DFT results

compound & space group & case & method & remark & result \\
\hline
NiAl3 & R-3m & - & MEAM (force field) & - & volume 14.7 Å³ per atom \\
AgBiOCl2 & Cmcm & - & r2SCAN+D3(BJ) & doubtful: differences from other cells or methods may come from unequal k-meshes, smearings or other settings & mean electron effective mass 0.45 electron masses \\
CoNiGeSi & P2_1/m & - & DFT (PBE) & - & lattice constant a 5.296 Å; lattice constant b 3.249 Å; lattice constant c 5.916 Å; density 7.123 g/cm³; mean distance to the nearest neighbour 2.304 Å; β of the conventional cell 90.21 ° \\
Mn3CoPt2Ni2 & C2/m & - & SevenNet-0 (machine-learned potential) & doubtful: it relaxed to a cell whose proportions differ from the given one's by over 8% & volume 13.3 Å³ per atom \\
AlIn2GaO6 & R3 & - & MACE-MPA-0+D3(BJ) (machine-learned potential) & - & shear modulus (Hill average) 84.49 GPa; Young's modulus (Hill average) 218.2 GPa; elastic constant C11 333.7 GPa; elastic constant C12 153.6 GPa; elastic constant C13 98.10 GPa; elastic constant C33 238.9 GPa \\
Cd2Hg2SeTe3 & Cm & - & PET-OMat-S+D3(BJ) (machine-learned potential) & - & bulk modulus 40 GPa \\
ZrTi3Co4Sb4 & P-43m & - & r2SCAN meta-GGA & - & mean electron effective mass 1.93 electron masses \\
(110) zircon-type LuVO4 surface & I4_1/amd & 7.5 Å film & HSE06 hybrid DFT & - & electron affinity 4.42 eV \\
LaYO3 & C2/m & - & DFT (PBEsol) & - & lattice constant a 13.44 Å; lattice constant b 3.812 Å; lattice constant c 6.499 Å; density 6.237 g/cm³; mean distance to the nearest neighbour 2.287 Å; β of the conventional cell 118.1 ° \\
ordered InSe0.5S0.5 & R3m & - & PBE+D3 & - & mean electron effective mass 0.11 electron masses \\
(110) zinc blende InSb surface & - & 4.7 Å film & DFT (PBE) & - & surface energy 0.29 J/m² \\
(100) RuPd2NiGe2 surface & P4/nmm & 3.6 Å film & DFT-LDA & doubtful: it includes the strain energy of another functional's geometry & surface energy 1.72 J/m² \\